First-principles data

crystal  symmetry  theory  result
C14 NbMn₂  -  rev-vdW-DF2  Nb spin magnetic moment m_s 0.01 Bohr magnetons; Mn spin magnetic moment m_s 0.65 Bohr magnetons
lacunar spinel GaNb₄S₈  -  r²SCAN+D3  Nb spin magnetic moment m_s 0.00 Bohr magnetons
C15 NbCr₂  #227  DFT (LDA)  Nb spin magnetic moment m_s 0.00 Bohr magnetons; Cr spin magnetic moment m_s 0.00 Bohr magnetons
A15 Nb₃Al  -  MS2  Nb spin magnetic moment m_s 0.00 Bohr magnetons
C15 NbCo2  Fd-3m  DFT-PBE  Nb spin magnetic moment m_s 0.03 Bohr magnetons; Co spin magnetic moment m_s 0.22 Bohr magnetons
NbFeSb  F-43m  rVV10  Nb spin magnetic moment m_s 0.00 Bohr magnetons; Fe spin magnetic moment m_s 0.00 Bohr magnetons